DFT results

RaF2 (space group Fm-3m) by mBEEF => calculated direct band gap 6.845 eV
MgCaSi2P4 (100) surface (space group I-4), d_slab = 12.6 Å by hybrid DFT (HSE06) => calculated direct band gap 1.584 eV